Simulation summary

Crystal  Space group  System  Theory  Result
Pt2Cu3  R-3m  (10-11) face, film thickness 6.9 Å  DFT-PBEsol  mean density of states in a window of roughly ±0.2 eV centred on E_F 0.860 states/eV per atom
CoPdAs  Pnma  (010) face, film thickness 5.5 Å  DFT-PBE  mean nearest-neighbour distance 2.385 angstrom; z_max − z_min of the slab's atomic positions 3.945 angstrom; min. internuclear distance 2.290 angstrom
HfSnGe2O8  C222  -  MACE-MPA-0 (machine-learned potential)  B_0 154 GPa
BaHfCCl  R3m  neutral Cl vacancy, 28-atom cell  DFT-PBE  mean density of states in a window of roughly ±0.4 eV centred on E_F 0.416 states/eV per atom
Ga2Al2N3As  Pm  C_{N} defect (site 2 of 3), dopant: C, 16.7%  DFT-PBEsol  cell parameter a 5.567 angstrom; length of lattice vector b 3.216 angstrom; c 5.966 angstrom; average bond length at the dopant site (4 nearest neighbors) 1.989 angstrom; relative change in volume per atom -0.055 %
SrIrP  P2_13  As_{P} defect, dopant: As, 25%  DFT-PBEsol  mean density of states in a window of roughly ±0.4 eV centred on E_F 0.251 states/eV per atom
Bi2InSbS2Te4  -  Pb_{Bi} defect (site 2 of 2) in a sheet, 1 out of 4  DFT-r2SCAN  maximum local spin moment 0.075 μB
ordered Sn0.5Ge0.5O2  Cmmm  (100) face, film thickness 12.9 Å  revTPSS  EA 7.06 eV